Simulation summary

* C5H13Cl3N2Zn in P21: HSE06 computed electronic band gap 6.7 eV
* PbBiO(PO₄) in P-1: GW (G0W0@r²SCAN) computed electronic band gap 5.4 eV
* Zr3NbAl2C2 in P3m1: r²SCAN computed electronic band gap 0.0 eV
* ordered CuTe₀.₂₅Se₀.₇₅ in Pmn2₁: HSE06 computed electronic band gap 0.0 eV
* K₃Ho₃ZrSe₈ in R-3m: HSE06 (remark: 4f levels left out) computed electronic band gap 2.2 eV
* Y₅ScRu₆ in Immm: r²SCAN computed electronic band gap 0.0 eV
* CaLaCrSnO₆ in Pc: HSE06 computed electronic band gap 3.9 eV
* Li8LuO6 in R-3: HSE06 computed electronic band gap 0.0 eV